Simulation summary

K2Fe(SO4)F3 (space group Pbcn) / r2SCAN+U / first-neighbor distance r(S–O) 1.46 Å / first-neighbor distance r(Fe–F) 1.90 Å / first-neighbor distance r(K–O) 2.69 Å